First-principles data

Within DFT-PBEsol, the (010) facet of monoclinic CdZn₂Se₃ (Cc) (12.3 Å film) is found to have an E_vac − E_CBM of 4.18 eV. A neutral Hg-on-Cd antisite (site 2 of 4) in MgCd4HgS6 (Cm) (36-atom cell, from the pure elements) was studied in DFT-r2SCAN, where its formation enthalpy equals 1.22 eV.